DFT results

Q: What does r2SCAN with half a core hole give for an O atom (neighbours Ga at 1.90 Å (which has 4 O), Ga at 1.93 Å (5 O), Zn at 2.05 Å (6 O), Zn at 2.12 Å (4 O)) in a-GaZnO (Ga:Zn = 2:1) (defect-free, quenched sample 1, 1 eV broadening, energy scale calibrated to ZnO's measured peak) (remark: not checked against measurements; a learned potential made the glass)?
A: The maximum cross-section σ_max of the 1st of 2 O K-edge absorption peaks is 1.12 Mb and the O K-edge XAS peak cross-section (peak 2 of 2) is 1.20 Mb.

Task: estimate the r2SCAN with half a core hole result for an O atom (neighbours In at 2.04 Å (which has 5 O), In at 2.15 Å (6 O), In at 2.31 Å (6 O)) in a-InGaO (In:Ga = 2:1) (defect-free, quenched sample 3, 1 eV broadening, energy scale calibrated to ZnO's measured peak) (remark: not checked against measurements; a learned potential made the glass).
Answer: maximum cross-section σ_max of the 1st of 3 O K-edge absorption peaks 1.24 Mb, O K-edge XAS peak cross-section (peak 2 of 3) 0.80 Mb and σ_abs at the 3rd of 3 O K-edge peaks 0.79 Mb

Q: What does r2SCAN with a full core hole give for an O atom (of a hydroxyl; neighbours Zn at 2.05 Å (which has 5 O), Zn at 2.08 Å (5 O), In at 2.34 Å (5 O); H at 0.973 Å; 0.97 Å from the defect) at interstitial H (charge +1; as a hydroxyl; nearest metals Zn at 2.5 Å, Zn at 2.6 Å, In at 2.7 Å, Zn at 2.9 Å and Zn at 3.0 Å) in a-InGaZnO₄ (cooling rate 3 K/ps) (1 eV broadening, energy scale calibrated to ZnO's measured peak) (remark: not checked against measurements; a learned potential made the glass)?
A: The maximum cross-section σ_max of the 1st of 2 O K-edge absorption peaks is 1.50 Mb and the O K-edge XAS peak cross-section (peak 2 of 2) is 0.50 Mb.

Task: estimate the r2SCAN with a full core hole result for an O atom (neighbours Ga at 1.81 Å (which has 4 O), Zn at 1.92 Å (4 O), Ga at 1.95 Å (5 O)) in amorphous Ga-Zn oxide (Ga:Zn = 1:1) (defect-free, quenched sample 4, 1 eV broadening, energy scale calibrated to ZnO's measured peak) (remark: not checked against measurements; a learned potential made the glass).
Answer: maximum cross-section σ_max of the 1st of 5 O K-edge absorption peaks 1.02 Mb, O K-edge XAS peak cross-section (peak 2 of 5) 0.91 Mb, σ_abs at the 3rd of 5 O K-edge peaks 0.84 Mb, maximum cross-section of the 4th of 5 peaks in the O K-edge absorption spectrum 0.39 Mb and maximum cross-section of the 5th of 5 peaks in the O K-edge absorption spectrum 0.41 Mb